Computed values

Calculations on Pt adatom on freestanding monolayer 1T-ZrSe2 with dielectric-dependent range-separated hybrid r2SCAN (remark: a charge is only barely stable) yield a most stable charge with Fermi level in mid gap of 0.00 e, a highest stable charge of 2 e and a lowest stable charge of -2 e. Calculations on calcium adatom on a free-standing trigonal-prismatic (2H) WS2 monolayer with r2SCAN+rVV10 yield a most stable charge with Fermi level in mid gap of 1 e. With dielectric-dependent range-separated hybrid r2SCAN, we obtain for interstitial Re inside the layer in free-standing monolayer 2H-MoS2 a most stable charge with Fermi level in mid gap of 0.00 e, a highest stable charge of 1 e and a lowest stable charge of -1 e. With dielectric-dependent range-separated hybrid r2SCAN, we obtain for Co substitution at W paired with a neighbouring H adatom, free-standing 2D 2H-WSe2 (remark: a charge is only barely stable) a most stable charge with Fermi level in mid gap of 0.00 e, a highest stable charge of 1 e and a lowest stable charge of -2 e. Calculations on substitutional Si on the Ga site in freestanding GaTe monolayer with r2SCAN+rVV10 yield a most stable charge with Fermi level in mid gap of 1 e. Calculations on Si_S defect in a free-standing 1T-PtS2 monolayer with HSE06 (remark: a charge is only barely stable) yield a most stable charge with Fermi level in mid gap of 0.00 e, a highest stable charge of 1 e and a lowest stable charge of -1 e. Calculations on an adatom of Al on free-standing monolayer SnO with r2SCAN+rVV10 yield a most stable charge with Fermi level in mid gap of 0.00 e. With HSE06, we obtain for a double O substitution at adjacent upper and lower Te sites of an isolated 2H-MoTe2 monolayer a most stable charge with Fermi level in mid gap of 0.00 e, a highest stable charge of 0.00 e and a lowest stable charge of -1 e.